Computed values

Within r²SCAN+rVV10, one Cs atom on free-standing monolayer 1H-MoSe2 with a vacancy of one Mo and three of its Se neighbours (cut from the upper face) (where it lands from above) is found to have a Bader charge of Cs of 0.86 e, a Cs magnetic moment (Hirshfeld) of 0.01 μB, a net magnetic moment (spin) of 1 μB, a minimum Cs–Se separation of 3.64 Å and a minimum Cs–Mo separation of 4.09 Å.